Calculated properties

| crystal | space group | system | lab value | method | result |
|---|---|---|---|---|---|
| orthorhombic TaNiPt2 | Pmmn, #59 | - | - | DFT-r2SCAN | density 18.06 g/cm³; energy above competing phases -46 meV/atom; cohesive energy 6.69 eV/atom; states at Fermi level 0.47 per eV per atom |
| rock-salt SnSe | Fm-3m | - | SnSe (Pnma): formation enthalpy -88.7 kJ/mol | r2SCAN+rVV10 | formation energy -0.44 eV/atom |
| hexagonal TiBeGe | P6_3/mmc, #194 | - | - | DFT-r2SCAN | magnetic moment 0.00 μB/atom |
| RbTi2(PO4)3 | P213 | - | - | DFT-r2SCAN | density 3.25 g/cm³; energy above competing phases -21 meV/atom; cohesive energy 5.81 eV/atom |
| tetragonal Li2Mg30Zn8O39 | P4/mmm, #123 | - | - | DFT-r2SCAN | formation energy -2.63 eV/atom |
| Al12Hf35N25 | C2/m | neutral Al vacancy, Al-rich | - | DFT-r2SCAN | formation energy 0.66 eV |
| tetragonal PbO2 | I4_1/amd, #141 | - | - | DFT-r2SCAN | mean surface energy of the equilibrium shape 0.64 J/m²; flatness of the equilibrium shape 1; elongation of the equilibrium shape 1.43; formation energy of a 5 nm particle -0.799 eV per atom |
| LaPtThN3 | Imm2 | - | - | DFT-r2SCAN | calculated band gap 0.18 eV |
| Ag3In4O8 | R-3m | neutral O vacancy | - | DFT-r2SCAN | change of the net moment by a vacancy 0.00 μB |
| RbTa8B2Te8 | P4/m | - | - | DFT-r2SCAN | magnetic moment 0.00 μB/atom |
| orthorhombic MnCo4Ga3 | Pmmm, #47 | - | - | r2SCAN, from the Fermi surface | mean plasma frequency 3.38 eV |
| tetragonal AlZr3GeSiSe3 | P-4m2, #115 | - | - | DFT-r2SCAN | formation energy -1.16 eV/atom |
| monoclinic Cs3Ga2AlTe6 | C2/c, #15 | - | - | DFT-HSE06 | calculated least direct gap 2.52 eV |
| tetragonal Sr2Bi2O4Se | I4/mmm, #139 | - | - | r2SCAN+rVV10 | density 6.92 g/cm³; energy above competing phases 57 meV/atom; cohesive energy 4.53 eV/atom; states at Fermi level 0.16 per eV per atom |
| NaHoSnGeTe4 | P2/m | - | - | r2SCAN+rVV10 | density 6.05 g/cm³; energy above competing phases 19 meV/atom |
| cubic Mg3InTe4 | Pm-3m, #221 | - | - | DFT-r2SCAN | magnetic moment 0.00 μB/atom |